{"compound": "monoclinic ZrO2", "space_group": "P21/c, No. 14", "system": "substitutional Mn on the Zr site, charge -2, spin 5/2, about C1 symmetry, nucleus: O with 2 Zr at 1.97 to 2.08 Å and 1 Mn at 2.09 Å, 2.09 Å from the atom with the most spin", "method": "HSE06", "isotropic ¹⁷O hyperfine coupling a [MHz]": -7.78, "axial ¹⁷O hyperfine coupling b (A∥ = a + 2b) [MHz]": -1.18, "quadrupole coupling eQVzz/h of ¹⁷O [MHz]": 0.35, "field-gradient asymmetry η": 0.51, "net spin on the atom (in its Voronoi cell) [electrons]": 0.050, "net s spin on the atom (in its PAW sphere) [electrons]": 0.004}
{"compound": "sapphire (Al2O3)", "system": "substitutional Na on the Al site, charge 0, spin 1, about C1 symmetry, nucleus: O with 4 Al at 1.84 to 2.05 Å, 2.77 Å from the atom with the most spin", "method": "HSE06", "isotropic ¹⁷O hyperfine coupling a [MHz]": -1.66, "axial ¹⁷O hyperfine coupling b (A∥ = a + 2b) [MHz]": -1.75, "quadrupole coupling eQVzz/h of ¹⁷O [MHz]": 1.65, "field-gradient asymmetry η": 0.47, "net spin on the atom (in its Voronoi cell) [electrons]": 0.021, "net s spin on the atom (in its PAW sphere) [electrons]": 0.001}
{"compound": "monoclinic HfO2", "system": "substitutional S on the O site paired with substitutional Ti on the Hf site, charge -2, spin 1, on the O site with 3 Hf at a mean 2.08 Å, about C1 symmetry, nucleus: O with 3 Hf at 2.09 to 2.21 Å and 1 Ti at 2.16 Å, 2.16 Å from the atom with the most spin", "method": "PBEsol on HSE06 geometries", "isotropic ¹⁷O hyperfine coupling a [MHz]": 1.55, "axial ¹⁷O hyperfine coupling b (A∥ = a + 2b) [MHz]": -1.65, "quadrupole coupling eQVzz/h of ¹⁷O [MHz]": 0.41, "net spin on the atom (in its Voronoi cell) [electrons]": 0.052}